DFT results

Calculations on TiMo7S16 [Cm] with r²SCAN+D4 yield a magnetization M of 0.00 μ_B/atom.
Calculations on HgCN5H2 [P21/c] with r²SCAN+rVV10 yield a magnetization M of 0.00 μ_B/atom.
With r2SCAN, we obtain for GdBi (gadolinium bismuthide) [Fm-3m] a magnetization M of 0.00 μ_B/atom.
With r2SCAN, we obtain for Sr2HoNbO6 [Fm-3m] (remark: 4f moments left out) a magnetization M of 0.00 μ_B/atom.
Calculations on Rb3NaRu2O8 [P-3m1] with r2SCAN yield a magnetization M of 0.00 μ_B/atom.
With r2SCAN, we obtain for Er2Cu3In5 [Cmc21] (remark: 4f moments left out) a magnetization M of 0.00 μ_B/atom.
Calculations on Ti8O15 [P-1] with r²SCAN+U yield a magnetization M of 0.00 μ_B/atom.
Calculations on La3Ga [Pm-3m] with PBEsol yield a magnetization M of 0.00 μ_B/atom.
Calculations on Ba3Sc(CO3)F7 [Cmcm] with r²SCAN+rVV10 yield a magnetization M of 0.00 μ_B/atom.
With r²SCAN+rVV10, we obtain for KCuTe2 [P42/ncm] a magnetization M of 0.00 μ_B/atom.
With r²SCAN+rVV10, we obtain for Ba2PbB6O12 [R-3c] a magnetization M of 0.00 μ_B/atom.
Calculations on (NH4)8Zr(TeBr6)3Br6 [Pm-3m] with HSE06+D3 yield a magnetization M of 0.00 μ_B/atom.